Computed values

At the scalar-relativistic ωB97M-V level, the V–Sr pair (neutral atoms, isolated) (lowest-energy electronic solution found, vs. two non-interacting atoms) (remark: not checked against measurements) shows an interaction potential at an internuclear distance of 0.25 Å of 9174.6 eV, an interaction potential at an internuclear distance of 0.3 Å of 6054.7 eV, an interaction potential at an internuclear distance of 0.35 Å of 4144.1 eV, an interaction potential at an internuclear distance of 0.4 Å of 2839.1 eV, an interaction potential at an internuclear distance of 0.45 Å of 2017.4 eV and an interaction potential at an internuclear distance of 0.5 Å of 1483.9 eV.

At the scalar-relativistic MP2 level, the Tc–Pt pair (neutral atoms, isolated) (lowest-energy electronic solution found, vs. two non-interacting atoms) (remark: not checked against measurements; lacks spin-orbit coupling, which matters here) shows an interaction potential at an internuclear distance of 1.2 Å of 91.64 eV, an interaction potential at an internuclear distance of 1.3 Å of 54.88 eV, an interaction potential at an internuclear distance of 1.4 Å of 32.06 eV, an interaction potential at an internuclear distance of 1.5 Å of 17.90 eV and an interaction potential at an internuclear distance of 1.8 Å of 0.932 eV.

According to scalar-relativistic CCSD(T), the Be–B pair (neutral atoms, isolated) (lowest-energy electronic solution found, vs. two non-interacting atoms) (remark: not checked against measurements) has an interaction potential at an internuclear distance of 0.25 Å of 385.5 eV, an interaction potential at an internuclear distance of 0.3 Å of 262.6 eV, an interaction potential at an internuclear distance of 0.35 Å of 184.4 eV, an interaction potential at an internuclear distance of 0.4 Å of 133.3 eV, an interaction potential at an internuclear distance of 0.45 Å of 99.10 eV and an interaction potential at an internuclear distance of 0.5 Å of 75.79 eV.

According to scalar-relativistic CCSD(T), an isolated pair of neutral Mn and Bi atoms (lowest electronic state found, relative to the separate atoms) (remark: not checked against measurements; lacks spin-orbit coupling, which matters here) has an interaction potential at an internuclear distance of 1 Å of 200.6 eV, an interaction potential at an internuclear distance of 1.1 Å of 133.2 eV, an interaction potential at an internuclear distance of 1.2 Å of 88.78 eV, an interaction potential at an internuclear distance of 1.4 Å of 39.39 eV, an interaction potential at an internuclear distance of 1.5 Å of 26.07 eV and an interaction potential at an internuclear distance of 1.6 Å of 17.31 eV.

According to scalar-relativistic r²SCAN, the Li–Na pair (neutral atoms, isolated) (lowest-energy electronic solution found, vs. two non-interacting atoms) (remark: not checked against measurements) has an interaction potential at an internuclear distance of 0.25 Å of 533.6 eV, an interaction potential at an internuclear distance of 0.3 Å of 368.1 eV, an interaction potential at an internuclear distance of 0.35 Å of 270.0 eV, an interaction potential at an internuclear distance of 0.4 Å of 208.3 eV, an interaction potential at an internuclear distance of 0.45 Å of 164.5 eV and an interaction potential at an internuclear distance of 0.5 Å of 129.5 eV.

According to scalar-relativistic ωB97M-V, the N–V pair (neutral atoms, isolated) (lowest-energy electronic solution found, vs. two non-interacting atoms) (remark: not checked against measurements) has an interaction potential at an internuclear distance of 0.8 Å of 58.76 eV, an interaction potential at an internuclear distance of 0.9 Å of 30.38 eV, an interaction potential at an internuclear distance of 1 Å of 14.72 eV, an interaction potential at an internuclear distance of 1.1 Å of 5.728 eV, an interaction potential at an internuclear distance of 1.2 Å of 0.477 eV and an interaction potential at an internuclear distance of 1.3 Å of -2.469 eV.

At the scalar-relativistic MP2 level, the N–Zr pair (neutral atoms, isolated) (lowest-energy electronic solution found, vs. two non-interacting atoms) (remark: not checked against measurements) shows an interaction potential at an internuclear distance of 0.7 Å of 201.6 eV, an interaction potential at an internuclear distance of 0.9 Å of 64.67 eV, an interaction potential at an internuclear distance of 1 Å of 34.50 eV, an interaction potential at an internuclear distance of 1.1 Å of 16.91 eV, an interaction potential at an internuclear distance of 1.2 Å of 6.507 eV and an interaction potential at an internuclear distance of 1.3 Å of 0.265 eV.

At the scalar-relativistic r²SCAN level, the C–Hg pair (neutral atoms, isolated) (lowest-energy electronic solution found, vs. two non-interacting atoms) (remark: not checked against measurements) shows an interaction potential at an internuclear distance of 1.1 Å of 33.69 eV, an interaction potential at an internuclear distance of 1.2 Å of 20.68 eV, an interaction potential at an internuclear distance of 1.3 Å of 12.40 eV, an interaction potential at an internuclear distance of 1.4 Å of 7.113 eV, an interaction potential at an internuclear distance of 1.5 Å of 3.769 eV and an interaction potential at an internuclear distance of 1.6 Å of 1.686 eV.

At the scalar-relativistic r²SCAN level, an isolated pair of neutral B and Zn atoms (lowest electronic state found, relative to the separate atoms) (remark: not checked against measurements) shows an interaction potential at an internuclear distance of 1.4 Å of 3.769 eV, an interaction potential at an internuclear distance of 1.5 Å of 2.092 eV, an interaction potential at an internuclear distance of 1.6 Å of 1.065 eV, an interaction potential at an internuclear distance of 1.8 Å of -0.195 eV and an interaction potential at an internuclear distance of 2 Å of -0.648 eV.

At the scalar-relativistic Hartree-Fock level, the N–Ne pair (neutral atoms, isolated) (lowest-energy electronic solution found, vs. two non-interacting atoms) (remark: not checked against measurements) shows an interaction potential at an internuclear distance of 0.07 Å of 9173.7 eV, an interaction potential at an internuclear distance of 0.1 Å of 5470.5 eV, an interaction potential at an internuclear distance of 0.125 Å of 3838.9 eV, an interaction potential at an internuclear distance of 0.15 Å of 2819.6 eV, an interaction potential at an internuclear distance of 0.2 Å of 1685.5 eV and an interaction potential at an internuclear distance of 0.25 Å of 1115.1 eV.

According to scalar-relativistic ωB97M-V, the Ga–Ge pair (neutral atoms, isolated) (lowest-energy electronic solution found, vs. two non-interacting atoms) (remark: not checked against measurements) has an interaction potential at an internuclear distance of 0.6 Å of 867.3 eV, an interaction potential at an internuclear distance of 0.7 Å of 507.2 eV, an interaction potential at an internuclear distance of 0.8 Å of 297.5 eV, an interaction potential at an internuclear distance of 0.9 Å of 172.2 eV, an interaction potential at an internuclear distance of 1 Å of 103.2 eV and an interaction potential at an internuclear distance of 1.1 Å of 63.74 eV.

At the scalar-relativistic PBE0 level, the Ge–Ir pair (neutral atoms, isolated) (lowest-energy electronic solution found, vs. two non-interacting atoms) (remark: not checked against measurements; lacks spin-orbit coupling, which matters here) shows an interaction potential at an internuclear distance of 1.6 Å of 6.514 eV, an interaction potential at an internuclear distance of 1.8 Å of -1.099 eV and an interaction potential at an internuclear distance of 2 Å of -3.860 eV.

At the scalar-relativistic Hartree-Fock level, the Cu–I pair (neutral atoms, isolated) (lowest-energy electronic solution found, vs. two non-interacting atoms) (remark: not checked against measurements) shows an interaction potential at an internuclear distance of 0.3 Å of 9368.5 eV, an interaction potential at an internuclear distance of 0.35 Å of 6296.4 eV, an interaction potential at an internuclear distance of 0.4 Å of 4430.9 eV, an interaction potential at an internuclear distance of 0.45 Å of 3145.8 eV, an interaction potential at an internuclear distance of 0.5 Å of 2239.8 eV and an interaction potential at an internuclear distance of 0.6 Å of 1221.4 eV.

At the scalar-relativistic r²SCAN level, the Mn–Se pair (neutral atoms, isolated) (lowest-energy electronic solution found, vs. two non-interacting atoms) (remark: not checked against measurements) shows an interaction potential at an internuclear distance of 0.25 Å of 8922.8 eV, an interaction potential at an internuclear distance of 0.3 Å of 5831.5 eV, an interaction potential at an internuclear distance of 0.35 Å of 4010.9 eV, an interaction potential at an internuclear distance of 0.4 Å of 2714.3 eV, an interaction potential at an internuclear distance of 0.45 Å of 1891.1 eV and an interaction potential at an internuclear distance of 0.5 Å of 1361.8 eV.

At the scalar-relativistic MP2 level, an isolated pair of neutral Rh and Te atoms (lowest electronic state found, relative to the separate atoms) (remark: not checked against measurements) shows an interaction potential at an internuclear distance of 1 Å of 263.0 eV, an interaction potential at an internuclear distance of 1.1 Å of 170.3 eV, an interaction potential at an internuclear distance of 1.2 Å of 108.7 eV, an interaction potential at an internuclear distance of 1.3 Å of 68.12 eV, an interaction potential at an internuclear distance of 1.4 Å of 42.13 eV and an interaction potential at an internuclear distance of 1.5 Å of 25.07 eV.

According to scalar-relativistic PBE0, the Co–La pair (neutral atoms, isolated) (lowest-energy electronic solution found, vs. two non-interacting atoms) (remark: not checked against measurements) has an interaction potential at an internuclear distance of 0.3 Å of 9200.7 eV, an interaction potential at an internuclear distance of 0.35 Å of 6165.4 eV, an interaction potential at an internuclear distance of 0.4 Å of 4314.6 eV, an interaction potential at an internuclear distance of 0.45 Å of 3036.8 eV, an interaction potential at an internuclear distance of 0.5 Å of 2160.0 eV and an interaction potential at an internuclear distance of 0.6 Å of 1171.2 eV.

According to scalar-relativistic Hartree-Fock, the Si–Co pair (neutral atoms, isolated) (lowest-energy electronic solution found, vs. two non-interacting atoms) (remark: not checked against measurements) has an interaction potential at an internuclear distance of 1.1 Å of 38.25 eV, an interaction potential at an internuclear distance of 1.2 Å of 25.46 eV, an interaction potential at an internuclear distance of 1.3 Å of 17.32 eV, an interaction potential at an internuclear distance of 1.4 Å of 11.97 eV, an interaction potential at an internuclear distance of 1.5 Å of 8.416 eV and an interaction potential at an internuclear distance of 1.6 Å of 5.585 eV.

According to scalar-relativistic r²SCAN, the Br–Xe pair (neutral atoms, isolated) (lowest-energy electronic solution found, vs. two non-interacting atoms) (remark: not checked against measurements) has an interaction potential at an internuclear distance of 1.3 Å of 79.57 eV, an interaction potential at an internuclear distance of 1.4 Å of 55.45 eV, an interaction potential at an internuclear distance of 1.5 Å of 38.76 eV, an interaction potential at an internuclear distance of 1.6 Å of 27.28 eV, an interaction potential at an internuclear distance of 1.8 Å of 13.65 eV and an interaction potential at an internuclear distance of 2 Å of 6.650 eV.

According to scalar-relativistic ωB97M-V, the Ne–Ti pair (neutral atoms, isolated) (lowest-energy electronic solution found, vs. two non-interacting atoms) (remark: not checked against measurements) has an interaction potential at an internuclear distance of 0.9 Å of 69.12 eV, an interaction potential at an internuclear distance of 1 Å of 46.48 eV, an interaction potential at an internuclear distance of 1.1 Å of 30.83 eV, an interaction potential at an internuclear distance of 1.2 Å of 20.09 eV, an interaction potential at an internuclear distance of 1.3 Å of 12.98 eV and an interaction potential at an internuclear distance of 1.4 Å of 8.399 eV.

According to scalar-relativistic CCSD(T), the Pd–Ba pair (neutral atoms, isolated) (lowest-energy electronic solution found, vs. two non-interacting atoms) (remark: not checked against measurements) has an interaction potential at an internuclear distance of 1.3 Å of 66.88 eV, an interaction potential at an internuclear distance of 1.4 Å of 41.65 eV, an interaction potential at an internuclear distance of 1.5 Å of 25.50 eV, an interaction potential at an internuclear distance of 1.6 Å of 15.06 eV, an interaction potential at an internuclear distance of 1.8 Å of 3.932 eV and an interaction potential at an internuclear distance of 2 Å of -0.561 eV.

According to scalar-relativistic MP2, the Ar–Mn pair (neutral atoms, isolated) (lowest-energy electronic solution found, vs. two non-interacting atoms) (remark: not checked against measurements) has an interaction potential at an internuclear distance of 2 Å of 2.434 eV, an interaction potential at an internuclear distance of 2.2 Å of 1.426 eV, an interaction potential at an internuclear distance of 2.4 Å of 0.872 eV, an interaction potential at an internuclear distance of 2.6 Å of 0.540 eV, an interaction potential at an internuclear distance of 2.8 Å of 0.330 eV and an interaction potential at an internuclear distance of 3 Å of 0.194 eV.

At the scalar-relativistic r²SCAN level, an isolated pair of neutral Zn and Pd atoms (lowest electronic state found, relative to the separate atoms) (remark: not checked against measurements) shows an interaction potential at an internuclear distance of 0.7 Å of 615.4 eV, an interaction potential at an internuclear distance of 0.8 Å of 369.3 eV, an interaction potential at an internuclear distance of 0.9 Å of 230.4 eV, an interaction potential at an internuclear distance of 1 Å of 145.7 eV, an interaction potential at an internuclear distance of 1.1 Å of 92.43 eV and an interaction potential at an internuclear distance of 1.2 Å of 58.29 eV.

At the scalar-relativistic r²SCAN level, the Se–La pair (neutral atoms, isolated) (lowest-energy electronic solution found, vs. two non-interacting atoms) (remark: not checked against measurements; r2SCAN's free La atom has a configuration that isn't the lowest in CCSD(T)) shows an interaction potential at an internuclear distance of 1.1 Å of 151.9 eV, an interaction potential at an internuclear distance of 1.2 Å of 102.8 eV, an interaction potential at an internuclear distance of 1.3 Å of 69.20 eV, an interaction potential at an internuclear distance of 1.4 Å of 46.17 eV, an interaction potential at an internuclear distance of 1.5 Å of 30.23 eV and an interaction potential at an internuclear distance of 1.6 Å of 18.89 eV.

At the scalar-relativistic CCSD(T) level, an isolated neutral Pd–Pd atom pair (lowest-energy electronic solution found, vs. two non-interacting atoms) (remark: not checked against measurements) shows an interaction potential at an internuclear distance of 1.6 Å of 13.27 eV, an interaction potential at an internuclear distance of 1.8 Å of 4.385 eV, an interaction potential at an internuclear distance of 2 Å of 0.943 eV, an interaction potential at an internuclear distance of 2.2 Å of -0.354 eV and an interaction potential at an internuclear distance of 2.4 Å of -0.742 eV.

At the scalar-relativistic CCSD(T) level, the H–Co pair (neutral atoms, isolated) (lowest-energy electronic solution found, vs. two non-interacting atoms) (remark: not checked against measurements) shows an interaction potential at an internuclear distance of 0.6 Å of 31.42 eV, an interaction potential at an internuclear distance of 0.7 Å of 17.29 eV, an interaction potential at an internuclear distance of 0.8 Å of 9.339 eV, an interaction potential at an internuclear distance of 0.9 Å of 4.950 eV, an interaction potential at an internuclear distance of 1 Å of 1.882 eV and an interaction potential at an internuclear distance of 1.2 Å of -0.944 eV.

According to scalar-relativistic ωB97M-V, the Br–Re pair (neutral atoms, isolated) (lowest-energy electronic solution found, vs. two non-interacting atoms) (remark: not checked against measurements; lacks spin-orbit coupling, which matters here) has an interaction potential at an internuclear distance of 1.8 Å of 3.116 eV, an interaction potential at an internuclear distance of 2 Å of -0.939 eV and an interaction potential at an internuclear distance of 2.2 Å of -2.303 eV.

At the scalar-relativistic r²SCAN level, the H–Ti pair (neutral atoms, isolated) (lowest-energy electronic solution found, vs. two non-interacting atoms) (remark: not checked against measurements; r2SCAN's free Ti atom has a configuration that isn't the lowest in CCSD(T)) shows an interaction potential at an internuclear distance of 0.8 Å of 14.23 eV, an interaction potential at an internuclear distance of 0.9 Å of 8.570 eV, an interaction potential at an internuclear distance of 1 Å of 4.732 eV, an interaction potential at an internuclear distance of 1.1 Å of 2.108 eV, an interaction potential at an internuclear distance of 1.2 Å of 0.304 eV and an interaction potential at an internuclear distance of 1.3 Å of -0.915 eV.

At the scalar-relativistic LDA level, the B–Au pair (neutral atoms, isolated) (lowest-energy electronic solution found, vs. two non-interacting atoms) (remark: not checked against measurements) shows an interaction potential at an internuclear distance of 0.2 Å of 6264.4 eV, an interaction potential at an internuclear distance of 0.25 Å of 3856.2 eV, an interaction potential at an internuclear distance of 0.3 Å of 2532.5 eV, an interaction potential at an internuclear distance of 0.35 Å of 1718.3 eV, an interaction potential at an internuclear distance of 0.4 Å of 1196.9 eV and an interaction potential at an internuclear distance of 0.45 Å of 856.9 eV.

At the scalar-relativistic r²SCAN level, the In–Sb pair (neutral atoms, isolated) (lowest-energy electronic solution found, vs. two non-interacting atoms) (remark: not checked against measurements) shows an interaction potential at an internuclear distance of 0.35 Å of 9277.9 eV, an interaction potential at an internuclear distance of 0.4 Å of 6455.8 eV, an interaction potential at an internuclear distance of 0.45 Å of 4693.5 eV, an interaction potential at an internuclear distance of 0.5 Å of 3492.8 eV, an interaction potential at an internuclear distance of 0.6 Å of 1985.5 eV and an interaction potential at an internuclear distance of 0.7 Å of 1152.8 eV.

At the scalar-relativistic ωB97M-V level, the Sr–Tc pair (neutral atoms, isolated) (lowest-energy electronic solution found, vs. two non-interacting atoms) (remark: not checked against measurements) shows an interaction potential at an internuclear distance of 0.3 Å of 9962.2 eV, an interaction potential at an internuclear distance of 0.35 Å of 6705.3 eV, an interaction potential at an internuclear distance of 0.4 Å of 4761.2 eV, an interaction potential at an internuclear distance of 0.45 Å of 3381.9 eV, an interaction potential at an internuclear distance of 0.5 Å of 2415.8 eV and an interaction potential at an internuclear distance of 0.6 Å of 1337.2 eV.

At the scalar-relativistic PBE0 level, the O–Te pair (neutral atoms, isolated) (lowest-energy electronic solution found, vs. two non-interacting atoms) (remark: not checked against measurements) shows an interaction potential at an internuclear distance of 0.2 Å of 7698.3 eV, an interaction potential at an internuclear distance of 0.25 Å of 4746.0 eV, an interaction potential at an internuclear distance of 0.3 Å of 3121.8 eV, an interaction potential at an internuclear distance of 0.35 Å of 2173.8 eV, an interaction potential at an internuclear distance of 0.4 Å of 1570.0 eV and an interaction potential at an internuclear distance of 0.45 Å of 1148.0 eV.

At the scalar-relativistic PBE0 level, the Ca–Fe pair (neutral atoms, isolated) (lowest-energy electronic solution found, vs. two non-interacting atoms) (remark: not checked against measurements) shows an interaction potential at an internuclear distance of 1.8 Å of 1.711 eV, an interaction potential at an internuclear distance of 2 Å of 1.046 eV and an interaction potential at an internuclear distance of 2.2 Å of 0.208 eV.